Calculated properties

At the PBEsol level, the (11-20) surface of CoNiCu (P3m1) (3.7 Å film) shows a nearest-neighbor distance averaged over all atoms of 2.332 Å, a film thickness measured between the outermost atomic centers of 2.438 Å and a shortest interatomic distance of 2.169 Å. According to PBE+D3(BJ), a 2D slab of monoclinic WReS4 (Cm) (layer count 2) has a vacuum work function of 4.23 eV. According to LAK, monoclinic Ti4TaSiGe6 (P2) has an electronic DOS in a window of about ±0.4 eV centered on the Fermi energy of 0.441 states/eV per atom. According to r2SCAN, a neutral As-on-P antisite (site 3 of 3) in Ta2Mo2AsP3 (Cm) (24-atom cell) has a mean radial shift ⟨Δr⟩ of the defect's first neighbours (negative if inward) of 0.049 Å and a greatest distance moved by any host atom of 0.054 Å. At the PBEsol level, trigonal Ti2InN3 (P-3m1) shows a mean atomic volume of 10.4 A^3/atom. According to r2SCAN+D3(BJ), 1T-TaS2 (P-3m1) has an electronic DOS in a window of about ±0.4 eV centered on the Fermi energy of 0.445 states/eV per atom. According to PBEsol, a (11-20)-oriented surface of trigonal ordered Hg0.5Zn0.5S0.5Se0.5 (P3m1) (4.0 Å slab) has an ionization energy of 5.86 eV. At the PBE level, Au_Mg in monoclinic ordered Mg0.25Cd0.25Zn0.5O (Pm) (1 of 4 replaced) shows a net spin magnetisation per cell of 0.941 μ_B and a largest local magnetic moment (spin contribution) of 0.265 μ_B.